First-principles data

Q: What does r²SCAN+rVV10 give for Ge on S's site in 2H-WS2 in P63/mmc?
A: The distance from the Ge atom to its nearest neighbour, W (charge 0) is 2.54 Å, the displacement of the Ge atom from the lattice site (charge 0) is 0.27 Å, the distance from the Ge atom to its nearest neighbour, W (charge -1) is 2.53 Å and the displacement of the Ge atom from the lattice site (charge -1) is 0.20 Å.